Simulation summary

Within SevenNet-l3i5 (machine-learned potential), chalcopyrite CuInSe2 (I-42d) (at 2 GPa) is found to have a lowest optical phonon at the zone centre (negative if imaginary) of 49.05 cm⁻¹.

SnHf3Ge4 (P3m1) was studied in PET-MAD-S 1.6 (machine-learned potential), where its volume equals 26.5 Å³ per atom.

Within PBEsol, a free-standing 2D crystal of SnCdO2 (remark: doubtful) is found to have an electron affinity of 3.49 eV.

Within r2SCAN, Sn3As4 (P63/m) is found to have a formation energy of 0.14 eV per atom.

ordered W0.125Mo0.875 (P2/m) was studied in PBE, where its density of states within about 0.2 eV of the Fermi level equals 0.640 states/eV per atom.

LiGaS2 (Fdd2) was studied in PBEsol, where its density equals 2.909 g/cm³ and its mean distance to the nearest neighbour equals 2.329 Å. In the lab, LiGaS2 (Pna21) shows a density of 2.94 g/cm³ (calculated X-ray density).

cubic perovskite PbTiO3 was studied in RPBE, where its calculated band gap equals 1.70 eV.

Ge2ZnH6 (I4/mmm) was studied in PBEsol, where its volume equals 9.2 Å³ per atom.

ε-Ni3N (+2% biaxial strain parallel to (0001), zero out-of-plane strain) was studied in PBE, where its mean distance to the nearest neighbour equals 1.899 Å, its shortest distance from N to its first shell of neighbours equals 1.899 Å and its longest distance from N to its first shell of neighbours equals 1.899 Å.

Within MACE-MPA-0 (machine-learned potential), RuZrMo4N6 (P3m1) is found to have a bulk modulus of 313 GPa.

LaYSc2O6 (P-3m1) was studied in PBE, where its calculated smallest direct gap equals 3.252 eV.

ZrNbO4 (P21/m) (on the lattice of ZrTiO4) was studied in PBE (remark: doubtful), where its density of states within about 0.4 eV of the Fermi level equals 0.522 states/eV per atom.